Calculated properties

Ca2RhNiGe2 (space group P-4m2), neutral Ni vacancy, 24-atom cell, from the pure elements by r²SCAN+rVV10 -> defect formation energy 0.8 eV